DFT-r2SCAN run on orthorhombic PtRu2Sc8 (Imm2, no. 44), 99Ru Mössbauer spectrum finished: ruthenium isomer shift referenced to metallic ruthenium = 0.19 mm/s, Ru quadrupole coupling constant = 0.64 mm/s, V_zz at the Ru nucleus = 8.22 ×10²¹ V/m², ruthenium electric field gradient (EFG) asymmetry parameter = 0.21
DFT-r2SCAN run on cubic SnRuCoMn (F-43m, no. 216), 99Ru Mössbauer spectrum finished: ruthenium isomer shift referenced to metallic ruthenium = -0.44 mm/s, Ru quadrupole coupling constant = 0.17 mm/s, V_zz at the Ru nucleus = 2.15 ×10²¹ V/m², ruthenium electric field gradient (EFG) asymmetry parameter = 0.00
DFT-r2SCAN run on orthorhombic Ga4RuNiY2 (Amm2, no. 38), 99Ru Mössbauer spectrum finished: ruthenium isomer shift referenced to metallic ruthenium = -0.26 mm/s, Ru quadrupole coupling constant = 0.21 mm/s, V_zz at the Ru nucleus = 2.76 ×10²¹ V/m², ruthenium electric field gradient (EFG) asymmetry parameter = 0.70
DFT-r2SCAN run on cubic Ru4YCa (F-43m, no. 216), 99Ru Mössbauer spectrum finished: ruthenium isomer shift referenced to metallic ruthenium = 0.15 mm/s, Ru quadrupole coupling constant = -0.30 mm/s, V_zz at the Ru nucleus = -3.82 ×10²¹ V/m², ruthenium electric field gradient (EFG) asymmetry parameter = 0.00
DFT-r2SCAN run on trigonal RuPdSrO6 (P312, no. 149), 99Ru Mössbauer spectrum finished: ruthenium isomer shift referenced to metallic ruthenium = 0.27 mm/s, Ru quadrupole coupling constant = 0.49 mm/s, V_zz at the Ru nucleus = 6.32 ×10²¹ V/m², ruthenium electric field gradient (EFG) asymmetry parameter = 0.75
DFT-r2SCAN run on monoclinic Ga2RuSc (P2_1/m, no. 11), 99Ru Mössbauer spectrum finished: ruthenium isomer shift referenced to metallic ruthenium = -0.33 mm/s, Ru quadrupole coupling constant = -0.35 mm/s, V_zz at the Ru nucleus = -4.58 ×10²¹ V/m², ruthenium electric field gradient (EFG) asymmetry parameter = 0.12
DFT-r2SCAN run on rhombohedral RuMn3S6 (R-3, no. 148), 99Ru Mössbauer spectrum finished: ruthenium isomer shift referenced to metallic ruthenium = -0.56 mm/s, Ru quadrupole coupling constant = -0.12 mm/s, V_zz at the Ru nucleus = -1.58 ×10²¹ V/m², ruthenium electric field gradient (EFG) asymmetry parameter = 0.00
DFT-r2SCAN run on cubic GaCuRuSc (F-43m, no. 216), 99Ru Mössbauer spectrum finished: ruthenium isomer shift referenced to metallic ruthenium = -0.28 mm/s, Ru quadrupole coupling constant = 0.00 mm/s
DFT-r2SCAN run on rhombohedral CuRu2Sc4 (R-3m, no. 166), 99Ru Mössbauer spectrum finished: ruthenium isomer shift referenced to metallic ruthenium = 0.29 mm/s, Ru quadrupole coupling constant = 0.10 mm/s, V_zz at the Ru nucleus = 1.28 ×10²¹ V/m², ruthenium electric field gradient (EFG) asymmetry parameter = 0.00
DFT-r2SCAN run on orthorhombic Ga4PdRuY2 (Amm2, no. 38), 99Ru Mössbauer spectrum finished: ruthenium isomer shift referenced to metallic ruthenium = -0.33 mm/s, Ru quadrupole coupling constant = -0.19 mm/s, V_zz at the Ru nucleus = -2.43 ×10²¹ V/m², ruthenium electric field gradient (EFG) asymmetry parameter = 0.14
DFT-r2SCAN run on Sr2AmRuO6 (P21/c), 99Ru Mössbauer spectrum finished: ruthenium isomer shift referenced to metallic ruthenium = -0.19 mm/s, Ru quadrupole coupling constant = 0.38 mm/s, V_zz at the Ru nucleus = 4.89 ×10²¹ V/m², ruthenium electric field gradient (EFG) asymmetry parameter = 0.80
DFT-r2SCAN run on monoclinic Al11RuCa (C2/m, no. 12), 99Ru Mössbauer spectrum finished: ruthenium isomer shift referenced to metallic ruthenium = -0.41 mm/s, Ru quadrupole coupling constant = 0.07 mm/s, V_zz at the Ru nucleus = 0.91 ×10²¹ V/m², ruthenium electric field gradient (EFG) asymmetry parameter = 0.89
DFT-r2SCAN run on TiVFeRu (P4mm), 99Ru Mössbauer spectrum finished: ruthenium isomer shift referenced to metallic ruthenium = 0.11 mm/s, Ru quadrupole coupling constant = 0.13 mm/s, V_zz at the Ru nucleus = 1.69 ×10²¹ V/m², ruthenium electric field gradient (EFG) asymmetry parameter = 0.00
DFT-r2SCAN run on cubic NbRuBa2O6 (Fm-3m, no. 225), 99Ru Mössbauer spectrum finished: ruthenium isomer shift referenced to metallic ruthenium = -0.57 mm/s, Ru quadrupole coupling constant = 0.00 mm/s
DFT-r2SCAN run on CaRuB4 (Cmmm), 99Ru Mössbauer spectrum finished: ruthenium isomer shift referenced to metallic ruthenium = -0.17 mm/s, Ru quadrupole coupling constant = 0.24 mm/s, V_zz at the Ru nucleus = 3.09 ×10²¹ V/m², ruthenium electric field gradient (EFG) asymmetry parameter = 0.62
DFT-r2SCAN run on monoclinic RuInCa2O6 (P2_1/c, no. 14), 99Ru Mössbauer spectrum finished: ruthenium isomer shift referenced to metallic ruthenium = 0.05 mm/s, Ru quadrupole coupling constant = -0.08 mm/s